{"compound": "ruthenium gallium phosphide (Ru2GaP)", "space_group": "P4/mmm", "system": "neutral Ru vacancy, 32 atoms per supercell, pure elements as reference", "method": "PET-OMAD-S (machine-learned potential)", "energy of formation [eV]": 1.29}